Calculated properties

Q: What does r2SCAN with HSE06 band edges give for Te on Se's site in Zn5TeSe4 (space group I-4m2) (site 4f at 0 0.5 0.65, in the growth that favours it most)?
A: The formation energy (E_F = E_g/2) is 0.10 eV.